Q: What does GGA-PBEsol give for Ba3Al2Pb2 (space group Immm)?
A: The energy of formation is -0.45 eV per atom.

Task: estimate the GGA-PBEsol result for CdSnO2Se (space group P4/mmm).
Answer: energy of formation -0.74 eV per atom

Q: What does r²SCAN give for α′-V2NaO5 (geometry optimized from Pmmn)?
A: The energy of formation is -2.59 eV per atom.

Task: estimate the r²SCAN result for Ba2LaTaO6 (space group R-3).
Answer: energy of formation -3.38 eV per atom

Q: What does MACE-MPA-0 (machine-learned potential) give for SnTiCa2O6 (space group P4/mmm)?
A: The energy of formation is -2.72 eV per atom.

Q: What does GGA-PBE give for Zn2CoHoP3 (space group Amm2)?
A: The energy of formation is -0.56 eV per atom.

Task: estimate the GGA-PBE result for Cu4Zr3Ge2 (space group P-62m) (remark: doubtful: it includes the strain energy of another functional's geometry).
Answer: energy of formation -0.49 eV per atom

Task: estimate the GGA-PBEsol result for TiPbO2Te (space group P4mm).
Answer: energy of formation -1.68 eV per atom

Task: estimate the revTPSS result for zinc blende GeC (remark: doubtful: it includes the strain energy of another functional's geometry).
Answer: energy of formation 0.28 eV per atom

Task: estimate the GGA-PBEsol result for Ba3Zr2S7 (space group I4/mmm) (remark: doubtful: it includes the strain energy of another functional's geometry).
Answer: energy of formation -1.93 eV per atom

Q: What does GGA-PBEsol give for TaVSi4 (space group C2/m)?
A: The energy of formation is -0.49 eV per atom.

Task: estimate the GGA-PBEsol result for PtMoSi (space group F-43m).
Answer: energy of formation 0.06 eV per atom